DFT results

Crystal  Space group  System  Method  Remark  log10 of the equilibrium concentration of dissolved P in atoms per host atom at 100 °C  log10 of the equilibrium concentration of dissolved P in atoms per host atom at 400 °C  log10 of the equilibrium concentration of dissolved P in atoms per host atom at 800 °C
RhAl  Pm-3m  interstitial P, under 1 bar of P2, if no compound forms  PBEsol on rescaled r2SCAN geometries  not checked against measurements; the small cell strains the interstitial, raising its energy  -63.1  -36.9  -24.7